{"formula": "amorphous InGaZnO4", "case": "In atom (bonded to 6 O; 3.92 Å from the defect) at an O vacancy holding one H (charge +1; as H on metal; the missing O was bonded to 1 In and 2 Ga; nearest metals Ga at 1.9 Å, Ga at 2.1 Å, In at 2.3 Å, Zn at 2.8 Å and Zn at 3.1 Å)", "xc": "DFT (r2SCAN)", "remark": "not checked against measurements; a learned potential made the glass; includes a lasting rearrangement of the glass; without the cell's charged background, about 0.2 eV higher per unit of positive charge; with the core hole its sign may differ", "ΔEB(In 1s, initial state) with respect to the pristine-film In average [eV]": -0.35, "In 1s BE shift (initial state only, same atom, defective minus pristine) [eV]": 0.23}